Simulation summary

zinc blende GaAs [No. 216], arsenic vacancy defect next to tellurium at the arsenic position (VAs–TeAs), net spin moment: 1 μB for charge +1, 0 μB for charge 0 by DD-r2SCAN (remark: one charge is never the lowest (negative U); one vibration describes it poorly; from an extrapolated curve; such values missed their lab check) => Huang Rhys factor (charge +1, from the geometry of charge 0) 50
Si2N2O [No. 36], oxygen-on-nitrogen antisite (ON), net spin moment: 0 μB for charge +1, 1 μB for charge 0 by DD-r2SCAN (remark: one charge is never the lowest (negative U); one vibration describes it poorly; from an extrapolated curve; such values missed their lab check) => Huang Rhys factor (charge 0, from the geometry of charge +1) 68
α-quartz SiO2, interstitial copper atom next to carbon at the oxygen position (Cu(i)–C(O)), net spin moment: 1 μB for charge +2, 2 μB for charge +1 by HSE06 hybrid DFT (remark: may be a broken-symmetry spin state; the spin is unsure; one vibration describes it poorly; such values missed their lab check) => Huang Rhys factor (charge +2, from the geometry of charge +1) 53, effective phonon energy (charge +2, along the +2/+1 configuration coordinate) 16 meV, Huang Rhys factor (charge +1, from the geometry of charge +2) 67, effective phonon energy (charge +1, along the +2/+1 configuration coordinate) 12 meV, emission width at 0 K (electron capture at charge +2) 0.52 eV
monoclinic ZrO2, interstitial zirconium (Zr(i)), spin state with total moment 0 μB for defect charge 0 and 1 μB for defect charge -1, metastable form of the defect at charge 0 by r2SCAN meta-GGA (remark: one vibration describes it poorly; from an extrapolated curve; such values missed their lab check) => Huang Rhys factor (charge -1, from the geometry of charge 0) 31
4H-SiC [P63mc], As on Si's site next to interstitial H, on the hexagonal site of Si, net spin 0 μB at charge +2 and 1 μB at charge +1, in a metastable form at charge +1 by r2SCAN meta-GGA (remark: a lower electronic state was found; one charge is never the lowest (negative U); the pair isn't bound at some charges; one vibration describes it poorly; such values missed their lab check) => Huang Rhys factor (charge +2, from the geometry of charge +1) 17, effective phonon energy (charge +2, along the +2/+1 configuration coordinate) 141 meV, effective phonon energy (charge +1, along the +2/+1 configuration coordinate) 73 meV